Ag1 Cs1 F6 Pt1 (P312)
functional: r2SCAN meta-GGA
remark: doubtful
electron band mass: 3.64 m_0

Hf1 Mo1 Rh1 Zr1 (P4mm)
functional: r2SCAN meta-GGA
N(E) within ~0.2 eV of E_F: 0.776 states/eV per atom
mean Fermi speed: 3.560 10⁵ m/s
ħω_p (directional average): 4.468 eV
unscreened plasma energy in the basal plane: 4.603 eV
ħω_p,c: 4.184 eV
direction-averaged ρλ: 11.57 10⁻¹⁶ Ω m²

V1 W1 (Fd-3m)
functional: r2SCAN meta-GGA
N(E) within ~0.2 eV of E_F: 0.911 states/eV per atom
ħω_p (directional average): 7.299 eV
direction-averaged ρλ: 5.780 10⁻¹⁶ Ω m²

CuAu-type MnRh
functional: HSE12
magnetic moment per atom: 2.5 μB/atom